Calculated properties

According to r2SCAN+U and HSE06, Mn2FeNbO6 (#146) has a stiffness matrix element C11 of 293 GPa, a stiffness matrix element C12 of 146 GPa, a stiffness matrix element C13 of 109 GPa, a stiffness matrix element C33 of 222 GPa, a stiffness matrix element C44 of 59.0 GPa and a stiffness matrix element C14 of 12.9 GPa.

According to r2SCAN+U and HSE06, FeIn2AlO6 (#146) has a stiffness matrix element C11 of 360 GPa, a stiffness matrix element C12 of 164 GPa, a stiffness matrix element C13 of 109 GPa, a stiffness matrix element C33 of 255 GPa, a stiffness matrix element C44 of 83.4 GPa and a stiffness matrix element C14 of 14.6 GPa.

According to r2SCAN+rVV10 and r2SCAN, defect chalcopyrite HgGa2Se4 has a stiffness matrix element C16 of 0.9 GPa.

According to DFT (r2SCAN), CsXeF7 (#198) has a stiffness matrix element C11 of 24.9 GPa, a stiffness matrix element C12 of 11.6 GPa and a stiffness matrix element C44 of 7.2 GPa.